DFT results

* SrTiO3/YAl0.25Lu0.75O3 heterojunction, pseudomorphic on NdScO3(001): a dielectric-dependent hybrid with spin–orbit coupling (remark: the hole barrier from the first layer into the second missed its lab check) hole barrier from the first layer into the second 0.241 eV
* InGaN (In fraction 0.3125)/InGaN (In fraction 0.1875) heterojunction, pseudomorphic on In0.3125Ga0.6875N(0001): HSE06 with spin–orbit coupling (remark: this method failed a lab check: barrier for holes) hole barrier from the first layer into the second 0.049 eV